Relaxed structures from a DFT study of the aqueous oxidation of the Si-C bond of Si(OSiH3)2(OH)-CH3 (a cluster model of a low-k organosilicate) by H2O2; 3 further explicit waters, multistep oxidation

They can include metastable forms and fragments. Learned potentials proposed many of the starting structures.

The reactants' complex (1 C, 18 H, 8 O and 3 Si atoms, singlet), relaxed in B3LYP-D4 in a continuum of water:
30
pbc="F F F"
O 0.854 -1.173 -0.415
Si 0.703 0.329 -1.055
O -0.125 0.27 -2.464
Si -1.027 -0.588 -3.54
O -0.225 1.25 -0.032
Si -1.719 1.978 -0.128
C 2.365 1.077 -1.259
O 1.038 1.562 2.438
O 0.685 0.334 3.102
O -1.868 -0.493 2.413
O 2.293 -1.412 1.912
O -1.463 -2.184 0.333
H 0.005 -1.635 -0.139
H -0.921 -2.038 -3.251
H -2.443 -0.162 -3.435
H -0.524 -0.31 -4.905
H -1.696 3.013 -1.188
H -1.98 2.605 1.185
H -2.759 0.973 -0.442
H 2.284 2.087 -1.692
H 2.99 0.461 -1.925
H 2.872 1.157 -0.284
H 0.566 1.491 1.574
H 1.336 -0.326 2.714
H -0.971 -0.183 2.683
H -2.247 -0.89 3.212
H 3.199 -1.091 1.787
H 1.877 -1.376 1.018
H -1.659 -1.627 1.132
H -1.44 -3.098 0.652

The products' complex (1 C, 18 H, 8 O and 3 Si atoms, singlet), relaxed in B3LYP-D4 in a continuum of water:
30
pbc="F F F"
O 0.487 -0.872 -1.961
Si -0.47 -0.82 -0.661
O -1.561 -2.007 -0.765
Si -2.196 -3.463 -0.33
O -1.286 0.598 -0.552
Si -2.851 1.123 -0.356
C 0.02 -0.723 2.02
O 3.102 -0.046 0.446
O 0.463 -0.974 0.678
O 2.339 1.062 -2.047
O 0.743 2.732 -0.629
O 2.167 2.243 1.691
H 1.193 -0.178 -2.074
H -3.602 -3.256 0.086
H -1.415 -4.035 0.792
H -2.145 -4.374 -1.497
H -2.787 2.583 -0.13
H -3.636 0.825 -1.577
H -3.461 0.445 0.811
H -0.283 0.329 2.133
H 0.859 -0.934 2.696
H -0.827 -1.377 2.279
H 2.237 -0.504 0.53
H 2.694 1.401 -2.882
H 2.566 1.412 1.332
H 1.814 1.801 -1.636
H -0.02 2.127 -0.585
H 1.193 2.623 0.245
H 1.588 1.949 2.41
H 3.076 0.311 -0.465

An intermediate (1 C, 18 H, 8 O and 3 Si atoms, singlet), relaxed in B3LYP-D4 in a continuum of water:
30
pbc="F F F"
O 0.514 1.336 -0.162
Si -0.603 0.277 0.597
O -1.854 -0.297 -0.351
Si -2.395 -1.413 -1.408
O -1.564 1.663 1.11
Si -3.125 2.028 0.82
C -0.333 -0.332 2.352
O 0.652 -1.272 -1.366
O 0.503 -1.13 0.076
O 2.944 -0.212 -2.494
O 2.976 -1.143 1.073
O 3.02 1.042 -0.249
H 0.23 2.26 -0.089
H -3.874 -1.474 -1.276
H -1.856 -2.769 -1.131
H -2.072 -1.036 -2.807
H -4.065 0.974 1.292
H -3.448 3.276 1.564
H -3.412 2.284 -0.618
H 0.142 0.469 2.942
H -1.318 -0.523 2.809
H 0.275 -1.242 2.448
H 0.627 -2.238 -1.473
H 2.936 -1.073 2.04
H 2.104 -0.636 -2.191
H 2.703 0.316 -3.271
H 2.027 -1.24 0.771
H 3.125 0.652 -1.187
H 3.146 0.228 0.366
H 1.995 1.223 -0.189
